formula  case  functional  remark  defect-induced band shift in cation layer 1 with respect to the Fermi level [eV]  defect-induced band shift in cation layer 2 with respect to the Fermi level [eV]  defect-induced band shift in cation layer 3 with respect to the Fermi level [eV]  defect-induced band shift in cation layer 4 with respect to the Fermi level [eV]  defect-induced band shift in cation layer 5 with respect to the Fermi level [eV]  defect-induced band shift in cation layer 6 with respect to the Fermi level [eV]
MFM capacitor at V = 0 (film: Pca21 Hf0.5Zr0.5O2 (111), both electrodes: Ru (0001))  6 cation planes thick, ordered alloy, hcp Ru strained to fit the film, abrupt single-domain model, polarization counted from cubic fluorite, polarized from bottom to top, with one added H atom just above cation plane 4 from the bottom (by its place in the cubic fluorite), one per 45 Å², neutral cell, planes counted from the interface that the polarization points away from  r2SCAN+rVV10  not checked against measurements  -0.07  -0.19  -0.32  -0.45  -0.42  -0.08